1. SnGe2STe2 (Cm), -1% [010] uniaxial strain: PW91 calculated Eg^dir 0.576 eV
2. Sr2NbTiO6 (P4/mmm), -1% biaxial strain in the (001) plane: PBEsol volume per atom 12 A^3/atom
3. NaGa4 (I4/mmm): PBE electronic DOS in a window of about ±0.2 eV centered on the Fermi energy 0.249 states/eV per atom, directionally averaged bare plasma frequency 5.441 eV, in-plane Drude plasma frequency 6.259 eV, Drude plasma energy ħω_p along the c axis 3.236 eV, product of resistivity and electron mean free path, averaged over directions 17.98 10⁻¹⁶ Ω m², resistivity–mean free path product in the basal plane 13.76 10⁻¹⁶ Ω m²
4. Cs2ZrCl3Br3 (R3m), under an applied pressure of 3 GPa: HSE06 calculated Eg 3.8 eV